Task: estimate the r²SCAN result for a complex of a substitutional nitrogen impurity at the sulfur site and a substitutional nitrogen impurity at the sulfur site (NS–NS) in 2H-tungsten disulfide (2H polytype, at the measured lattice, charge 0, atom: W with 2 N at 2.01 Å and 4 S at 2.42 to 2.45 Å, 2.0 Å from the defect).
Answer: ground-state q_Bader(W) 1.70 e and Δq_Bader(W) relative to the pristine bulk 0.32 e

Task: estimate the r²SCAN on r²SCAN+rVV10 geometries result for a W atom (bonded to 6 F, and to O of the surface) of intact adsorbed WF6 on a-InGaZnO4 (6.9 OH/nm²) (surface concentration Γ = 0.86 nm⁻²) (remark: one small patch, and a learned potential made the glass; the surface is metastable, as it has a lower form; a bond of the surface opens).
Answer: Bader atomic charge q(W) in the electronic ground state 3.31 e